{"formula": "wurtzite GaN", "case": "H-on-N substitution, neutral, H relaxed off the site, like an interstitial beside a vacancy", "xc": "DFT (PBEsol)", "remark": "from a small supercell, whose images affect the defect strongly", "d(H–Ga) for the 3rd closest Ga neighboring H or its starting site [Å]": 2.68, "H–Ga stretching force constant for the 3rd nearest Ga among the neighbors of H and of its initial site [eV/Å²]": 0.5, "interatomic distance between H and the 4th nearest of the gallium atoms neighboring it or its starting position [Å]": 2.75, "H–Ga stretching force constant for the 4th nearest Ga among the neighbors of H and of its initial site [eV/Å²]": 0.5}
{"formula": "ZB AsGa", "case": "H-on-As substitution, charge +2, H relaxed off the site", "xc": "DFT (PBEsol)", "interatomic distance between H and the closest of the gallium atoms neighboring it or its unrelaxed position [Å]": 1.64, "d(H–Ga) for the 2nd–4th closest Ga neighboring H or its starting site [Å]": 3.19}
{"formula": "cubic GaP", "case": "H-on-P substitution, neutral, H relaxed off the site, like an interstitial beside a vacancy", "xc": "DFT (PBEsol)", "d(H–Ga) for the 2 closest Ga neighboring H or its starting site [Å]": 1.85, "longitudinal force constant between H and each of the 2 nearest Ga atoms neighboring it or its starting site [eV/Å²]": 0.6, "hydrogen–gallium separation for the 3rd to 4th closest Ga atoms in the combined coordination environment of H and its starting site [Å]": 3.00, "H–Ga stretching force constant for the 3rd to 4th nearest Ga among the neighbors of H and of its initial site [eV/Å²]": 0.2}